Calculated properties

When CrSiS3 [P-1] is calculated with r2SCAN+rVV10 (remark: without scattering by spins), the lattice thermal conductivity along a at 300 K by the Boltzmann equation in r2SCAN is 3.19 W/(m K), the lattice thermal conductivity along b at 300 K by the Boltzmann equation in r2SCAN is 3.55 W/(m K), the lattice thermal conductivity along c at 300 K by the Boltzmann equation in r2SCAN is 1.57 W/(m K), the mean lattice thermal conductivity with one isotope of each element at 300 K by the Boltzmann equation in r2SCAN is 2.88 W/(m K) and the lattice thermal conductivity in its best direction at 300 K by the Boltzmann equation in r2SCAN is 3.85 W/(m K).
We ran r²SCAN on a (001)-oriented Y2Ti3O9 surface [Pnma, #62] and found that its surface energy is 1.26 J/m2.
When TiPd5Au2 [P4/mmm, #123] is calculated with r²SCAN, the formation energy is -0.40 eV/atom.
We ran r2SCAN+rVV10 on InAl5Sb6 [Cm, #8] and found that its density is 4.45 g/cm³, its energy above competing phases is 47 meV/atom and its cohesive energy is 3.36 eV/atom.
When the (02-1) surface of Bi2MnTiO6 [P1] is calculated with r2SCAN+U (remark: perhaps lowered by a distortion), the surface energy is 0.69 J/m2.
When the (100) surface of HgAs2 [Pna21] is calculated with r²SCAN, the surface energy is 0.24 J/m2.
When KCuCdTe2 [Pnma, #62] is calculated with r²SCAN, the net magnetic moment is 0.00 μB/atom.
When LiTi2N3 [Immm, #71] is calculated with r2SCAN, at 300 K with vibrations, the volume at 300 K with vibrations by r2SCAN is 9.45 Å³ per atom.
When Mg2VP3N8 [R3, #146] is calculated with r²SCAN, the theoretical band gap is 2.11 eV.
When a (100)-oriented AlAs surface [P42/mnm, #136] is calculated with r2SCAN+rVV10, the ionization energy is 5.78 eV. Measurements on AlAs (F-43m) find an ionisation energy of 6 eV.
When ordered Mg2.75Hg0.25As2 [C2, #5] (temperature: 300) is calculated with r2SCAN+rVV10, the share of the heat-carrying phonons' scattering that is by four-phonon collisions at 300 K by the Boltzmann equation in r2SCAN is 13.9 % and the free path beyond which half of the heat is carried at 300 K by the Boltzmann equation in r2SCAN is 42.8 nm.
When AlPON2 [C2/m, #12] (temperature: 300, grain: 20, mass of: Al, mass: 39.5) is calculated with Boltzmann equation in PET-MAD, on a structure that the potential relaxed and DFT didn't, with Al's mass set to 39.5, the mean lattice thermal conductivity at 300 K by the Boltzmann equation in a learned potential, with one element's mass changed is 51.98 W/(m K), the lattice thermal conductivity in its best direction at 300 K by the Boltzmann equation in a learned potential, with one element's mass changed is 69.44 W/(m K), the lattice thermal conductivity in its worst direction at 300 K by the Boltzmann equation in a learned potential, with one element's mass changed is 36.65 W/(m K), the ratio of the best direction's lattice thermal conductivity to the worst's at 300 K by the Boltzmann equation in a learned potential, with one element's mass changed is 1.89, the mean lattice thermal conductivity with one isotope of each element at 300 K by the Boltzmann equation in a learned potential, with one element's mass changed is 52.02 W/(m K) and the mean width of the phonons, as a share of their frequency, at 300 K by the Boltzmann equation in a learned potential, with one element's mass changed is 0.62 %.